Simulation summary

According to r2SCAN+rVV10, monoclinic Tl₃YI₆ (thallium yttrium iodide) (C2, monoclinic) has a mean atomic volume of 44.2 Å3/atom.

At the DFT (r2SCAN) level, tetragonal La₂RuRh₃As₄ (lanthanum ruthenium rhodium arsenide) (P4̄m2, tetragonal) shows a mean atomic volume of 18.5 Å3/atom.

According to r2SCAN+rVV10, trigonal Cu₃P₂Se₈ (P3̄m1, trigonal) has a mean atomic volume of 24.0 Å3/atom.

At the DFT (r2SCAN) level, trigonal BaHfRuO₆ (barium hafnium ruthenium oxide) (P312, trigonal) shows a mean atomic volume of 15.7 Å3/atom.

At the r2SCAN+rVV10 level, monoclinic Tl₃HoSc₂Se₆ (thallium holmium scandium selenide) (C2/m, monoclinic) shows a mean atomic volume of 26.5 Å3/atom.

According to DFT (r2SCAN), hexagonal Na₂LiP (sodium lithium phosphide) (P6₃/mmc, hexagonal) has a mean atomic volume of 20.0 Å3/atom.

At the DFT (r2SCAN) level, rhombohedral V₃Mn₃Si₂ (vanadium manganese silicide) (R32, rhombohedral) shows a mean atomic volume of 12.0 Å3/atom.

At the r2SCAN+rVV10 level, SrInP (P4/nmm) shows a mean atomic volume of 28.6 Å3/atom.

At the r2SCAN+rVV10 level, monoclinic Tl₂Cu₂I₅ (thallium copper iodide) (C2/m, monoclinic) shows a mean atomic volume of 35.6 Å3/atom.

At the DFT (r2SCAN) level, PrNdO2Cl2 (P4mm) shows a mean atomic volume of 18.9 Å3/atom.

At the r2SCAN+rVV10 level, Li4Pa3NpTe8 (R-3m) shows a mean atomic volume of 28.8 Å3/atom.

According to r2SCAN+rVV10, triclinic SrAg₂NpBr₈ (strontium silver neptunium bromide) (P1̄, triclinic) has a mean atomic volume of 31.7 Å3/atom.

At the DFT (r2SCAN) level, orthorhombic intermetallic Y₆Ru₂Al (Immm, orthorhombic) shows a mean atomic volume of 25.6 Å3/atom.

At the r2SCAN+U+rVV10 level, trigonal NaTlMnBr₆ (sodium thallium manganese bromide) (P312, trigonal) shows a mean atomic volume of 28.2 Å3/atom.

At the DFT (r2SCAN) level, tetragonal intermetallic HfNb₄Ir₅ (P4/mmm, tetragonal) shows a mean atomic volume of 16.1 Å3/atom.

According to DFT (r2SCAN), YPt2Sn (Cmcm) has a mean atomic volume of 20.2 Å3/atom.